Computed values

Within PBEsol, Ni3Sn2Bi2 in C2/m (-1% biaxial strain in the (010) plane) is found to have an energy relative to the unstrained cell of 1.562 meV/atom and a mean in-plane stress, positive in tension of -1.373 GPa.
ordered GaSe₀.₆₂₅S₀.₃₇₅ in P3m1 (-1.5% biaxial strain in the (0001) plane) was studied in PBE+D3(BJ), where its energy relative to the unstrained cell equals 4.016 meV/atom and its mean in-plane stress, positive in tension equals -1.889 GPa.
Within CHGNet 0.3.0 (machine-learned potential), Fe₆Co₅Ni in Cmmm (-1% biaxial strain in the (001) plane) (remark: doubtful: it relaxed to a cell whose proportions differ from the given one's by over 8%) is found to have an energy relative to the unstrained cell of 0.790 meV/atom and a mean in-plane stress, positive in tension of -0.893 GPa.
anatase TiO2 in I41/amd (+3% biaxial strain in the (001) plane, other dimensions held) was studied in r²SCAN, where its energy relative to the unstrained cell equals 30.22 meV/atom and its mean in-plane stress, positive in tension equals 13.04 GPa.
Within PET-OMat-S (machine-learned potential), Mg₃Cd₄SeTe₆ in Cm (+2% biaxial strain in the (001) plane) is found to have an energy relative to the unstrained cell of 3.943 meV/atom and a mean in-plane stress, positive in tension of 0.921 GPa.
ordered Si₀.₅Sn₀.₅ in Pmma (-1% uniaxial strain along [010]) was studied in GFN1-xTB (tight binding), where its energy relative to the unstrained cell equals 0.542 meV/atom and its uniaxial stress, positive in tension equals -0.633 GPa.
Pb₂LaNbO₆ in C2/m (+1% biaxial strain in the (010) plane, other dimensions held) was studied in PBE, where its energy relative to the unstrained cell equals 1.607 meV/atom and its mean in-plane stress, positive in tension equals 1.922 GPa.
A sheet of PtSSe (-2% biaxial strain in its plane) was studied in PET-OMat-S (machine-learned potential), where its energy relative to the unstrained cell equals 9.361 meV/atom and its mean in-plane stress, positive in tension equals -1.976 N/m.
Ga₄Al₂P₃As₃ in P3m1 (+1% uniaxial strain along [11-20], other dimensions held) was studied in PET-OMat-S+D3(BJ) (machine-learned potential), where its energy relative to the unstrained cell equals 0.864 meV/atom and its uniaxial stress, positive in tension equals 1.295 GPa.
Within PET-OMAD-S+D3(BJ) (machine-learned potential), ordered Zr₀.₅Ti₀.₅O₂ in Cmmm (-0.5% biaxial strain in the (001) plane) is found to have an energy relative to the unstrained cell of 0.663 meV/atom and a mean in-plane stress, positive in tension of -1.862 GPa.
Mg₇Ti in P-6m2 (-0.75% biaxial strain in the (0001) plane) was studied in SevenNet-l3i5 (machine-learned potential), where its energy relative to the unstrained cell equals 0.623 meV/atom and its mean in-plane stress, positive in tension equals -0.612 GPa.
BaSrTi₂O₆ in Fm-3m (-3% biaxial strain in the (001) plane) was studied in PET-OMAD-S (machine-learned potential), where its energy relative to the unstrained cell equals 26.22 meV/atom and its mean in-plane stress, positive in tension equals -12.28 GPa.
SnSi7 in P3m1 (+2.4% uniaxial strain along [0001]) was studied in MACE-MPA-0 (machine-learned potential), where its energy relative to the unstrained cell equals 5.860 meV/atom and its uniaxial stress, positive in tension equals 3.462 GPa.
Within Tersoff (force field), GeSi₂ in P3m1 (-1.6% biaxial strain in the (11-20) plane) is found to have an energy relative to the unstrained cell of 6.660 meV/atom and a mean in-plane stress, positive in tension of -3.261 GPa.
LiCaN in Pnma (-1% biaxial strain in the (001) plane) was studied in PBEsol, where its energy relative to the unstrained cell equals 1.474 meV/atom and its mean in-plane stress, positive in tension equals -1.495 GPa.
HfSSe in P2/m (-1.5% biaxial strain in the (100) plane) was studied in PBE+D3(BJ), where its energy relative to the unstrained cell equals 5.330 meV/atom and its mean in-plane stress, positive in tension equals -2.461 GPa.
In₂BAlN₄ in I-4 (-1% biaxial strain in the (001) plane) was studied in PET-MAD-S 1.6 (machine-learned potential), where its energy relative to the unstrained cell equals 1.772 meV/atom and its mean in-plane stress, positive in tension equals -2.593 GPa.
ordered Cd₀.₂₅Zn₀.₇₅O in Cm (+3.6% biaxial strain in the (001) plane, other dimensions held) was studied in PET-OMat-S (machine-learned potential), where its energy relative to the unstrained cell equals 25.61 meV/atom and its mean in-plane stress, positive in tension equals 7.828 GPa.
HfTiZr₂O₈ in I-42m (-1.5% uniaxial strain along [001]) was studied in PBE, where its energy relative to the unstrained cell equals 2.228 meV/atom and its uniaxial stress, positive in tension equals -4.034 GPa.
InGa₃Al₂As₆ in P3m1 (+0.5% biaxial strain in the (11-20) plane) was studied in PBEsol, where its energy relative to the unstrained cell equals 0.464 meV/atom and its mean in-plane stress, positive in tension equals 0.699 GPa.
Within r²SCAN, CsH₂PO₄ in P2₁/m (-3% uniaxial strain along [001]) is found to have an energy relative to the unstrained cell of 1.488 meV/atom and a uniaxial stress, positive in tension of -1.163 GPa.
vacancy-ordered double perovskite Rb₂PdI₆ (-1.5% uniaxial strain along [111]) was studied in PBEsol, where its energy relative to the unstrained cell equals 0.553 meV/atom and its uniaxial stress, positive in tension equals -0.320 GPa.
WMo₃S₆Se₂ in Pmm2 (+2.4% shear strain between [100] and [001]) was studied in GFN1-xTB (tight binding) (remark: doubtful: it relaxed to a cell whose proportions differ from the given one's by over 8%), where its energy relative to the unstrained cell equals 1.963 meV/atom and its shear stress equals 1.450 GPa.
rock-salt PbSe in Fm-3m (-2% biaxial strain in the (111) plane) was studied in PET-OMAD-S (machine-learned potential), where its energy relative to the unstrained cell equals 3.272 meV/atom and its mean in-plane stress, positive in tension equals -0.944 GPa.